Simulation summary

formula	symmetry	system	functional	remark	result
CaF$_{2}$	Fm-3m	brittle cleavage parallel to the (211) crystallographic plane, fluorite-type structure, cut between atomic planes 1.11 Å apart, with Ca and F outermost on both sides	DFT (r2SCAN)	-	cleavage stress σ at an opening of 1.4 Å (unrelaxed) 10.1 GPa; cleavage stress σ at an opening of 1.9 Å (unrelaxed) 6.66 GPa; cleavage stress σ at an opening of 2.6 Å (unrelaxed) 3.52 GPa; cleavage stress σ at an opening of 3.6 Å (unrelaxed) 1.43 GPa
a-Al$_{2}$O$_{3}$ functionalized with OH at 7.2 groups/nm²	-	N atom (bonded to N and C, and to Al of the surface) of intact adsorbed benzotriazole, coverage 0.90 per nm²	HSE06 ΔSCF on r2SCAN+rVV10 geometries	its lab check passed, but had no case like this; one small patch, and a learned potential made the glass; the surface is metastable, as it has a lower form	N 1s XPS peak position on a binding-energy scale zeroed at the adsorbate-free surface's vacuum level and calibrated with one measured line 405.59 eV
2H-MoS2	P63/mmc	Sc on Mo's site	r2SCAN+rVV10	-	no. of unpaired electrons for defect charge 0 1; no. of unpaired electrons for defect charge -1 0.0; no. of unpaired electrons for defect charge -2 1; no. of unpaired electrons for defect charge -3 0.0; Sc site-projected magnetic moment inside the PAW augmentation sphere, defect charge 0 0.06 Bohr magnetons; Sc site-projected magnetic moment inside the PAW augmentation sphere, defect charge -2 0.06 Bohr magnetons
(101) face of alpha-cristobalite SiO$_{2}$ carrying 4.9 hydroxyls per square nanometre as single silanols	-	C atom (in C7H11HfO2; bonded to 3 C and Hf) of the adsorbed product of the step O-Hf(MeCp)2(OMe)* + H2O → O-Hf(MeCp)(OH)(OMe)* + MeCpH (earlier: Hf(MeCp)2Me(OMe) binds at O-H and loses Me as CH4), coverage 0.61 per nm²	HSE06 ΔSCF on r2SCAN+rVV10 geometries	its lab check passed, but had no case like this; the product may have lower forms	C 1s XPS peak position on a binding-energy scale zeroed at the adsorbate-free surface's vacuum level and calibrated with one measured line 290.79 eV